DFT results

Compound & Case & Functional & Remark & Result \\
\hline
amorphous InGaZnO4 of low density (4.75 g/cm³) & O atom (bonded to 3 In and 1 Zn at 1.90 to 2.24 Å), defect-free, quenched sample 6 & LAK on r2SCAN geometries & such values missed their lab check; a learned potential made the glass & nuclear quadrupole coupling constant C_Q of ¹⁷O 1.82 MHz \\
non-crystalline In–Ga–Zn oxide with [In]:[Ga]:[Zn] = 2:1:1 & O atom (bonded to 2 Ga and 1 Zn; 3.71 Å from the defect) at interstitial H (charge -1; as a hydroxyl; nearest metals Ga at 2.4 Å, Zn at 2.6 Å, Ga at 2.6 Å, Ga at 2.6 Å and In at 2.9 Å) & HSE06 on r2SCAN geometries & such values missed their lab check; a learned potential made the glass; the structure isn't a minimum in HSE06; metals trap two of the electrons, and in HSE06 such forms are almost never as stable as charge +1; includes a lasting rearrangement of the glass; the sign means little, as η is near 1 & nuclear quadrupole coupling constant C_Q of ¹⁷O -3.74 MHz \\
amorphous In-Ga-Zn oxide (In:Ga:Zn = 3:1:1) & O atom (bonded to 4 In; 2.83 Å from the defect) at an O vacancy holding one H (charge -1; as H on metal; the missing O was bonded to 3 In; nearest metals In at 1.8 Å, In at 2.0 Å, In at 2.5 Å, Zn at 2.6 Å and In at 3.6 Å) & r²SCAN & such values missed their lab check; a learned potential made the glass; metals trap two of the electrons, and in HSE06 such forms are almost never as stable as charge +1 & nuclear quadrupole coupling constant C_Q of ¹⁷O 3.52 MHz; η_Q 0.45 \\
non-crystalline In–Ga–Zn oxide with [In]:[Ga]:[Zn] = 10:1:1 & O atom (bonded to 3 In and 1 Ga; to 2 In, 1 Ga and 1 Zn without the defect; 3.68 Å from the defect) at an O vacancy (charge +2; the missing O was bonded to 2 In and 1 Ga; nearest metals In at 2.0 Å, In at 2.2 Å, Ga at 2.3 Å, In at 3.6 Å and Zn at 3.8 Å) & r²SCAN & such values missed their lab check; a learned potential made the glass; includes a lasting rearrangement of the glass & nuclear quadrupole coupling constant C_Q of ¹⁷O 1.67 MHz; η_Q 0.49 \\